Computed values

[hybrid DFT (HSE06)] monoclinic Na2Li2ZrSO3 (Cm, No. 8): average distance between O and its 3 nearest neighbours = 2.039 Å, average distance between S and its 3 nearest neighbours = 2.322 Å
[hybrid DFT (HSE06)] monoclinic Na2Li2ZrS3O (Cm, No. 8): average distance between O and its 3 nearest neighbours = 2.036 Å, average distance between S and its 3 nearest neighbours = 2.452 Å